At the DFT-HSE06 level, a sheet of CoNbS4 (remark: doubtful: the step to a band edge, which was taken from another method's bands, may not hold here) shows a theoretical smallest direct gap of 1.098 eV.

According to DFT-PBE, tetragonal PbTiO3 (space group P4mm) (+3% uniaxial strain along [110], other dimensions held) has a theoretical smallest direct gap of 2.911 eV.

In experiments on unstrained SiC (cubic, F-43m), the smallest direct gap is 6.0 eV (300 K). At the PBEsol+D3(BJ) level, 18H-SiC (space group P3m1) (+2% biaxial strain in the (11-20) plane) shows a theoretical smallest direct gap of 2.883 eV.

According to DFT-PBEsol, Al3P2As (space group P3m1) (+1.12% shear strain between [11-20] and [1-100]) has a theoretical smallest direct gap of 2.300 eV.

Experimentally, In0.5Al0.5N (alloy, wurtzite, P63mc) has an optical gap of 2.56 eV (film, sputtered on sapphire, degenerate n-type 10^20-10^21 cm-3, Burstein-Moss shifted). At the optB86b-vdW level, ordered In₀.₅Al₀.₅N (space group P3m1) shows a theoretical smallest direct gap of 0.917 eV.

According to DFT-PBEsol, beta-disodium disulfide (space group P6₃/mmc) has a theoretical smallest direct gap of 1.226 eV.

At the DFT-HSE06 level, BaSrZr2O6 (space group P4/mmm) shows a theoretical smallest direct gap of 5.124 eV.

At the HSE03 level, Ti₂Si₃C₅ (space group P3m1) ([11̄00] axis strained uniaxially by +0.8%) shows a theoretical smallest direct gap of 1.649 eV.

According to GFN1-xTB (tight binding), a two-dimensional structure of MoSSe has a theoretical smallest direct gap of 1.365 eV.

When CrSi2 (P6422) is measured, the smallest direct gap is 0.67 eV (optical absorption). At the HSEsol level, CrSi2 (space group P6422) shows a theoretical smallest direct gap of 1.588 eV.

At the DFT (LDA) level, LiLaV2O7 (space group I-4m2) (+1% uniaxial strain along [110]) shows a theoretical smallest direct gap of 0.449 eV.

At the PBE+D3(BJ) level, ordered W₀.₂₅Mo₀.₇₅Se₂ (space group P6̄m2) ([11̄00] axis strained uniaxially by -0.5%) shows a theoretical smallest direct gap of 1.387 eV.